Simulation summary

| formula | symmetry | theory | result |
|---|---|---|---|
| Sc4HfZn5 | P4/mmm | r2SCAN | interband part of Im ε(ω) at a photon energy of 0.5 eV 16; interband part of Im ε(ω) at a photon energy of 0.75 eV 5.7; interband part of Im ε(ω) at a photon energy of 1 eV 11; interband part of Im ε(ω) at a photon energy of 1.25 eV 19; interband part of Im ε(ω) at a photon energy of 1.5 eV 23; interband part of Im ε(ω) at a photon energy of 2 eV 19 |
| Ba3InGa4 | C2/m | r2SCAN | interband part of Im ε(ω) at a photon energy of 3 eV 8.7; interband part of Im ε(ω) at a photon energy of 5 eV 5.0 |
| ThPtIn | P-62m | r2SCAN | interband part of Im ε(ω) at a photon energy of 0.5 eV 19; interband part of Im ε(ω) at a photon energy of 0.75 eV 28; interband part of Im ε(ω) at a photon energy of 1 eV 29; interband part of Im ε(ω) at a photon energy of 1.25 eV 34; interband part of Im ε(ω) at a photon energy of 1.5 eV 32; interband part of Im ε(ω) at a photon energy of 2 eV 26 |
| Mg6PdZn | I4/mmm | r2SCAN | interband part of Im ε(ω) at a photon energy of 0.5 eV 61; interband part of Im ε(ω) at a photon energy of 0.75 eV 34; interband part of Im ε(ω) at a photon energy of 1 eV 50; interband part of Im ε(ω) at a photon energy of 1.25 eV 44; interband part of Im ε(ω) at a photon energy of 1.5 eV 29; interband part of Im ε(ω) at a photon energy of 2 eV 18 |
| V3S | I-42m | r2SCAN | interband part of Im ε(ω) at a photon energy of 0.5 eV 77; interband part of Im ε(ω) at a photon energy of 0.75 eV 80; interband part of Im ε(ω) at a photon energy of 1 eV 60; interband part of Im ε(ω) at a photon energy of 1.25 eV 48; interband part of Im ε(ω) at a photon energy of 1.5 eV 43; interband part of Im ε(ω) at a photon energy of 2 eV 33 |
| Zr4Rh7Si6 | Im-3m | r2SCAN | interband part of Im ε(ω) at a photon energy of 0.5 eV 0.61; interband part of Im ε(ω) at a photon energy of 0.75 eV 4.2; interband part of Im ε(ω) at a photon energy of 1 eV 23; interband part of Im ε(ω) at a photon energy of 1.25 eV 23; interband part of Im ε(ω) at a photon energy of 1.5 eV 25; interband part of Im ε(ω) at a photon energy of 2 eV 22 |
| Ti2AuAl3 | R-3m | r2SCAN | interband part of Im ε(ω) at a photon energy of 0.5 eV 54; interband part of Im ε(ω) at a photon energy of 0.75 eV 40; interband part of Im ε(ω) at a photon energy of 1 eV 31; interband part of Im ε(ω) at a photon energy of 1.25 eV 26; interband part of Im ε(ω) at a photon energy of 1.5 eV 23; interband part of Im ε(ω) at a photon energy of 2 eV 21 |
| Pd2Cu5Au | I4/mmm | r2SCAN | interband part of Im ε(ω) at a photon energy of 3 eV 9.2; interband part of Im ε(ω) at a photon energy of 5 eV 4.8 |
| GdPo | P-6m2 | r²SCAN+rVV10 | interband part of Im ε(ω) at a photon energy of 3 eV 8.7; interband part of Im ε(ω) at a photon energy of 5 eV 12 |
| Ag5Ga3 | Pmm2 | r2SCAN | interband part of Im ε(ω) at a photon energy of 0.5 eV 116; interband part of Im ε(ω) at a photon energy of 0.75 eV 60; interband part of Im ε(ω) at a photon energy of 1 eV 49; interband part of Im ε(ω) at a photon energy of 1.25 eV 37; interband part of Im ε(ω) at a photon energy of 1.5 eV 26; interband part of Im ε(ω) at a photon energy of 2 eV 15 |
| Zr2AuZn2 | P4/mbm | r2SCAN | interband part of Im ε(ω) at a photon energy of 3 eV 10; interband part of Im ε(ω) at a photon energy of 5 eV 8.4 |
| GaHfTa2N2 | P6_3/mmc | r2SCAN | interband part of Im ε(ω) at a photon energy of 3 eV 15; interband part of Im ε(ω) at a photon energy of 5 eV 6.2 |
| Sc2RhAl8 | P4/mmm | r2SCAN | interband part of Im ε(ω) at a photon energy of 0.5 eV 31; interband part of Im ε(ω) at a photon energy of 0.75 eV 22; interband part of Im ε(ω) at a photon energy of 1 eV 27; interband part of Im ε(ω) at a photon energy of 1.25 eV 33; interband part of Im ε(ω) at a photon energy of 1.5 eV 25; interband part of Im ε(ω) at a photon energy of 2 eV 26 |
| Y3CuGa3Sn2 | P-62m | r2SCAN | interband part of Im ε(ω) at a photon energy of 3 eV 16; interband part of Im ε(ω) at a photon energy of 5 eV 6.4 |
| CuPdSe2 | Pmna | r2SCAN | interband part of Im ε(ω) at a photon energy of 3 eV 7.4; interband part of Im ε(ω) at a photon energy of 5 eV 6.3 |
| Y2Ir2In | C2/c | r2SCAN | interband part of Im ε(ω) at a photon energy of 3 eV 15; interband part of Im ε(ω) at a photon energy of 5 eV 7.5 |